Computed values

| crystal | space group | system | theory | remark | result |
|---|---|---|---|---|---|
| ordered HfGe₀.₅Si₀.₅O₄ | C2 | V(Hf)⁰ center (site 2 of 2), supercell of 24 atoms | MS2 | - | calculated maximum gap around the Fermi energy 4.928 eV; calculated ε(lowest unoccupied) − ε(highest occupied) 0.000 eV |
| Cu₂AlBS₄(100) surface | I4̄ | 10.1 Å thick film | r2SCAN+rVV10 | - | surface formation energy 1.40 J/m² |
| zircon-type scandium orthovanadate | - | Ge(O) center, substitution level 1/24 | DFT-r2SCAN | - | net spin magnetisation per cell 1.999 μB |
| PdIn₆ | P4/mmm | Ga(In) center (site 1 of 3), substitution level 1/24 | DFT-HSE06 | - | density of states within about 0.4 eV of the Fermi energy 0.403 states/eV per atom |
| ordered In₀.₂Al₀.₈P₀.₈As₀.₂ | R3m | V(In)⁰ center, 40-atom supercell, elemental reference states | SevenNet-l3i5 (machine-learned potential) | - | formation energy 2.59 eV |
| post-titanite CaGe₂O₅ | - | C(O) center (site 3 of 4), substitution level 1/20 | r2SCAN+D3(BJ) | doubtful | calculated maximum gap around the Fermi energy 2.075 eV |
| Fe₉Ge | C2/m | - | HSE12s | - | density of states within about 0.2 eV of the Fermi energy 0.370 states/eV per atom; spin polarization near the Fermi level -44.85 %; highest spin magnetic moment among all atomic sites 3.195 μB |
| ordered Hf₀.₅Ti₀.₅Ni | R3̄m | - | DFT-r2SCAN | - | density of states within about 0.2 eV of the Fermi energy 0.620 states/eV per atom; average v_F 2.530 10⁵ m/s |